compound	space group	functional	result
beta-barium tetraborate	-	HSE06	computed lowest direct bandgap 8.54 eV; computed SOC-corrected band gap 8.40 eV
sodalite-type Al6Sr4O12Te	-	r2SCAN	electric field gradient Vzz at Sr 6.66 ×10²¹ V/m²; (Vxx − Vyy)/Vzz at the Sr site 0.00; absolute value of eQV_zz/h at the strontium nucleus 49.1 MHz; highest-frequency Sr NQR line 8.19 MHz; electric field gradient Vzz at Al 1.41 ×10²¹ V/m²; (Vxx − Vyy)/Vzz at the Al site 0.00
monoclinic Al2Na2Te3S	C2, No. 5	r2SCAN+rVV10	absolute value of eQV_zz/h at the aluminum nucleus 4.67 MHz; highest-frequency Al NQR line 1.32 MHz; electric field gradient Vzz at S -6.68 ×10²¹ V/m²; (Vxx − Vyy)/Vzz at the S site 0.98; absolute value of eQV_zz/h at the sulfur nucleus 11.2 MHz; highest-frequency S NQR line 6.44 MHz
orthorhombic Zn2Au	Cmcm, No. 63	r2SCAN	Zn–Zn nearest-neighbor distance 2.68 Å; shortest Au–Zn distance 2.70 Å
tetragonal Os2K4OCl10	I4/mmm, No. 139	r2SCAN+rVV10	average Bader volume of K 20.5 Å³; average Bader volume of Os 13.4 Å³; average Bader volume of O 11.8 Å³; average Bader volume of Cl 29.0 Å³
tetragonal MoAlInO6	P42nm, No. 102	r2SCAN	energy separation between the two highest valence bands 0.27 eV
tetragonal U2RaK2O7	I4/mmm, No. 139	HSE06	computed lowest direct bandgap 3.79 eV
orthorhombic Nd2Li2Si3	Cmcm, No. 63	r2SCAN	heat of formation -0.67 eV/atom